First-principles data

With optB88-vdW//rev-vdW-DF2, we obtain for adsorbed CH3 on Si-terminated IrSi(011), with lattice axes ordered b < a < c (periodic surface cell of 1.57 square nanometres) (remark: not checked against measurements; a forced packing, past saturation) an adsorption energy per adsorbate averaged over the adlayer, 11.4 per square nanometre, negative if bound of -1.76 eV and an adsorption energy per adsorbate averaged over the adlayer, 12.1 per square nanometre, negative if bound of -1.61 eV. Calculations on an adlayer of CO on Al-terminated Al3Ti(110) (1.4 nm² cell) with r2SCAN+rVV10//rev-vdW-DF2 (remark: not checked against measurements; the surface itself rearranges) yield an adsorption energy per adsorbate averaged over the adlayer, 6.4 per square nanometre, negative if bound of -1.10 eV and an adsorption energy per adsorbate averaged over the adlayer, 8.6 per square nanometre, negative if bound of -1.05 eV. Calculations on an adlayer of NO on Si-terminated TaSi2(10-12) (1.53 nm² cell) with rev-vdW-DF2 (remark: not checked against measurements; the surface itself rearranges; at best metastable in rev-vdW-DF2; the program warned about an electronic state) yield an adsorption energy per adsorbate averaged over the adlayer, 9.8 per square nanometre, negative if bound of -2.09 eV. Calculations on a 1,5-cyclooctadiene (cod) adlayer on Ir(111) (1.03 nm² cell, cod: 1,5-cyclooctadiene) with RPBE//rev-vdW-DF2 (remark: not checked against measurements) yield an adsorption energy per adsorbate averaged over the adlayer, 1.0 per square nanometre, negative if bound of 0.05 eV, an adsorption energy per adsorbate averaged over the adlayer, 1.9 per square nanometre, negative if bound of 0.11 eV, an adsorption energy per adsorbate averaged over the adlayer, 2.9 per square nanometre, negative if bound of -0.07 eV and an adsorption energy per adsorbate averaged over the adlayer, 3.9 per square nanometre, negative if bound of 0.81 eV. Calculations on CH3/Mo(110) (periodic surface cell of 1.12 square nanometres) with r2SCAN+rVV10//rev-vdW-DF2 yield an adsorption energy per adsorbate averaged over the adlayer, 10.7 per square nanometre, negative if bound of -1.91 eV. Calculations on an adlayer of CO on Ru(10-15) (1.35 nm² cell) with r2SCAN+rVV10//rev-vdW-DF2 (remark: the surface itself rearranges) yield an adsorption energy per adsorbate averaged over the adlayer, 16.2 per square nanometre, negative if bound of -1.58 eV. Calculations on NH3/Rh(111) (periodic surface cell of 1.01 square nanometres) with rev-vdW-DF2 yield an adsorption energy per adsorbate averaged over the adlayer, 1.0 per square nanometre, negative if bound of -1.14 eV, an adsorption energy per adsorbate averaged over the adlayer, 2.0 per square nanometre, negative if bound of -1.05 eV, an adsorption energy per adsorbate averaged over the adlayer, 3.0 per square nanometre, negative if bound of -0.98 eV, an adsorption energy per adsorbate averaged over the adlayer, 4.0 per square nanometre, negative if bound of -0.92 eV, an adsorption energy per adsorbate averaged over the adlayer, 5.0 per square nanometre, negative if bound of -0.78 eV and an adsorption energy per adsorbate averaged over the adlayer, 6.0 per square nanometre, negative if bound of -0.70 eV. With rev-vdW-DF2, we obtain for an adlayer of NO on Si-terminated Mo5Si3(110) (1.01 nm² cell) (remark: not checked against measurements; the surface itself rearranges) an adsorption energy per adsorbate averaged over the adlayer, 9.9 per square nanometre, negative if bound of -1.97 eV and an adsorption energy per adsorbate averaged over the adlayer, 10.9 per square nanometre, negative if bound of -1.92 eV. With rev-vdW-DF2, we obtain for AlCl/W(110) (periodic surface cell of 1.14 square nanometres) (remark: not checked against measurements; at best metastable in rev-vdW-DF2; a forced packing, past saturation) an adsorption energy per adsorbate averaged over the adlayer, 14.1 per square nanometre, negative if bound of -1.96 eV. Calculations on NO-covered Al-terminated γ-TiAl(110) (periodic surface cell of 1.37 square nanometres) with RPBE//rev-vdW-DF2 (remark: not checked against measurements; at best metastable in rev-vdW-DF2; the program warned about an electronic state) yield an adsorption energy per adsorbate averaged over the adlayer, 11.7 per square nanometre, negative if bound of -1.81 eV. Calculations on an adlayer of tmeda on Co/Si-terminated CoSi(100) (1.17 nm² cell, tmeda: tetramethylethylenediamine) with r2SCAN+rVV10//rev-vdW-DF2 (remark: not checked against measurements; the slab's lower magnetic state isn't used) yield an adsorption energy per adsorbate averaged over the adlayer, 0.9 per square nanometre, negative if bound of -2.29 eV, an adsorption energy per adsorbate averaged over the adlayer, 1.7 per square nanometre, negative if bound of -1.82 eV and an adsorption energy per adsorbate averaged over the adlayer, 2.6 per square nanometre, negative if bound of -1.35 eV. Calculations on the CH3* adlayer on Si-terminated ZrSi2(021) (cell axes c < a < b) (periodic surface cell of 0.92 square nanometres) with rev-vdW-DF2 (remark: not checked against measurements; the surface itself rearranges; at best metastable in rev-vdW-DF2; may be far too high, as forms that rebuild the surface were set aside) yield an adsorption energy per adsorbate averaged over the adlayer, 12.0 per square nanometre, negative if bound of -1.75 eV. Calculations on an adlayer of tmeda on Si-terminated NiSi2(111) (1.15 nm² cell, tmeda: tetramethylethylenediamine) with optB88-vdW//rev-vdW-DF2 (remark: not checked against measurements) yield an adsorption energy per adsorbate averaged over the adlayer, 0.9 per square nanometre, negative if bound of -1.59 eV and an adsorption energy per adsorbate averaged over the adlayer, 2.6 per square nanometre, negative if bound of -1.42 eV. With rev-vdW-DF2, we obtain for an adlayer of CH3 on Si-terminated hexagonal MoSi2(10-11) (1.07 nm² cell) (remark: not checked against measurements; lies above a mixture of thinner and denser layers in rev-vdW-DF2) an adsorption energy per adsorbate averaged over the adlayer, 7.5 per square nanometre, negative if bound of -2.22 eV. With rev-vdW-DF2, we obtain for the CO adlayer on the Al-terminated Al3Ta(110) surface (periodic surface cell of 1.4 square nanometres) (remark: not checked against measurements; at best metastable in rev-vdW-DF2) an adsorption energy per adsorbate averaged over the adlayer, 13.6 per square nanometre, negative if bound of -0.62 eV. Calculations on PF3 adsorbed on Al/Co-terminated CoAl(110) (periodic surface cell of 0.91 square nanometres) with r2SCAN+rVV10//rev-vdW-DF2 (remark: not checked against measurements; the energy of spin polarization is rev-vdW-DF2's; the slab's lower magnetic state isn't used) yield an adsorption energy per adsorbate averaged over the adlayer, 5.5 per square nanometre, negative if bound of -2.11 eV.